DFT results

r²SCAN gives orthorhombic La₂WO₆ in P2₁2₁2₁ a largest electro-optic tensor element r_ij of 0.23 pm/V, a largest product of the cubed refractive index and the Pockels coefficient of 2.09 pm/V and a maximum electro-optic figure of merit n³r/ε (ε along the field) of 0.09 pm/V.
r²SCAN predicts that tetragonal AgCd₂GaS₄ in I4̄2m has a largest electro-optic tensor element r_ij of 3.45 pm/V, a largest product of the cubed refractive index and the Pockels coefficient of 48.3 pm/V and a maximum electro-optic figure of merit n³r/ε (ε along the field) of 5.28 pm/V.
r²SCAN predicts that monoclinic RbCO₂N₅ in Cc has a largest electro-optic tensor element r_ij of 3.14 pm/V, a largest product of the cubed refractive index and the Pockels coefficient of 11.9 pm/V and a maximum electro-optic figure of merit n³r/ε (ε along the field) of 2.70 pm/V.
r²SCAN gives rhombohedral AgScSeS in R3m a largest electro-optic tensor element r_ij of 2.57 pm/V, a largest product of the cubed refractive index and the Pockels coefficient of 58.6 pm/V and a maximum electro-optic figure of merit n³r/ε (ε along the field) of 2.99 pm/V.